Simulation summary

| Formula | Space group | System | Functional | Remark | Result |
|---|---|---|---|---|---|
| monoclinic ZrO₂ | - | Si substitutional on Zr neighboring a Ti substitutional on Zr, charge -1, spin 1/2, about C1 symmetry, nucleus: Zr with 7 O at 2.06 to 2.29 Å, 3.34 Å from the atom with the most spin | PBEsol on HSE06 geometries | - | integrated spin magnetization in the atom's Voronoi volume 0.012 electrons |
| hexagonal La2O3 | P-3m1 | Ge on La's site, charge -2, spin 1/2, about C1 symmetry, nucleus: La with 7 O at 2.34 to 2.88 Å and 1 Ge at 3.25 Å, 3.25 Å from the atom with the most spin | HSE06 | this charge is never the stable one | integrated spin magnetization in the atom's Voronoi volume 0.014 electrons; d contribution to the site's PAW-sphere spin magnetisation 0.004 electrons; f-projected spin magnetization within the atom's PAW sphere 0.003 electrons |
| monoclinic HfO2 | P21/c | Se on O's site, charge -1, spin 1/2, on the O site with 3 Hf at a mean 2.08 Å, about C1 symmetry, nucleus: Hf with 7 O at 2.05 to 2.24 Å, 3.48 Å from the atom with the most spin | r2SCAN on HSE06 geometries | - | integrated spin magnetization in the atom's Voronoi volume 0.015 electrons |
| HfZrO4 | Pc | Al on Zr's site next to F on O's site, polar orthorhombic phase, Hf and Zr in alternate (001) planes, charge -1, spin 1/2, on the O site with 1 Hf and 2 Zr at a mean 2.11 Å, about C1 symmetry, nucleus: Zr with 6 O at 2.08 to 2.44 Å and 1 F at 2.47 Å, with the most spin | PBEsol on HSE06 geometries | - | integrated spin magnetization in the atom's Voronoi volume 0.344 electrons |